{"formula": "Sc2Mg3Al3", "sg": "P-6m2", "xc": "DFT (r2SCAN)", "Sc 3d electron count per atom (filled states)": 2.2, "Sc 3d-band center vs. E_F (occupied states) [eV]": -1.45, "Al 3p electron count per atom (filled states)": 2.7, "Al 3p-band center vs. E_F (occupied states) [eV]": -2.79}
{"formula": "calcium selenite", "sg": "P21/c, no. 14", "xc": "GW (G₀W₀@r²SCAN)", "calculated direct gap E_g^dir [eV]": 7.36, "quasiparticle weight at the valence band maximum": 0.79, "QP weight at the CBM": 0.83, "calculated SOC-corrected band gap [eV]": 7.08, "calculated spin-orbit-corrected direct band-gap energy [eV]": 7.35}
{"formula": "Ru4NbTa5", "sg": "C2/m, no. 12", "xc": "DFT (r2SCAN)", "imaginary dielectric function ε_2 (interband only) at 3 eV": 25, "imaginary dielectric function ε_2 (interband only) at 5 eV": 15}
{"formula": "GaNi4Sc5", "sg": "P4/mmm, no. 123", "xc": "DFT (r2SCAN)", "free-carrier plasma frequency [eV]": 5.13, "root mean square (RMS) electron velocity on the Fermi surface [×10⁵ m/s]": 5.09, "product of resistivity and mean free path [×10⁻¹⁶ Ω m²]": 9.87, "plasma frequency along the direction where it is lowest [eV]": 4.51, "largest intraband plasma frequency [eV]": 5.41, "resistivity–mean free path product along the best axis [×10⁻¹⁶ Ω m²]": 8.83}
{"formula": "C12H14B2F8N2", "sg": "P21/c, no. 14", "xc": "r²SCAN+rVV10", "formation energy per atom [eV atom⁻¹]": -0.90}
{"formula": "NbGa4O8", "sg": "C2/m, no. 12", "xc": "DFT (r2SCAN)", "mean atoms-in-molecules (AIM) basin volume for Ga [Å^3]": 7.9, "mean atoms-in-molecules (AIM) basin volume for Nb [Å^3]": 10.3, "mean atoms-in-molecules (AIM) basin volume for O [Å^3]": 13.4}
{"formula": "Ru4YCa", "sg": "F-43m, no. 216", "case": "99Ru Mössbauer parameters", "xc": "DFT (r2SCAN)", "Ru IS vs. Ru metal [mm/s]": 0.15, "Ru quadrupole interaction eQV_zz [mm/s]": -0.30, "V_zz at the Ru nucleus [×10²¹ V/m²]": -3.82, "(V_xx − V_yy)/V_zz at the Ru site": 0.00}
{"formula": "Zn4Y3Ca", "sg": "P4/mmm, no. 123", "xc": "DFT (r2SCAN)", "average imaginary part of the interband relative permittivity (800–2500 nm)": 20}
{"formula": "RhMgY2", "sg": "P4/mmm, no. 123", "xc": "DFT (r2SCAN)", "remark": "metallic, and in good metals electrons carry most of the heat", "electronic part of the thermal conductivity at 300 K derived from the electrical resistivity via the W–F law [W/m·K]": 32, "ratio of bulk to shear moduli (K/G)": 2.58, "compressional wave velocity [km s⁻¹]": 4.10, "transverse wave speed c_T [km s⁻¹]": 2.07, "v_m [km s⁻¹]": 2.33, "T_Debye [K]": 240, "theoretical minimum κ_L [W/m·K]": 0.55}
{"formula": "Nb2Ni2Zn", "sg": "P4/mbm", "xc": "DFT (r2SCAN)", "N(E_F) [per eV per atom]": 0.80}
{"formula": "ScNiBC", "sg": "P4/nmm", "xc": "DFT (r2SCAN)", "C11 [GPa]": 322, "C12 [GPa]": 118, "C13 [GPa]": 115, "C33 [GPa]": 342, "C44 [GPa]": 90.2, "C66 [GPa]": 153}
{"formula": "PtRu5", "sg": "P-62m, no. 189", "xc": "DFT (r2SCAN)", "N(E_F) [per eV per atom]": 0.73}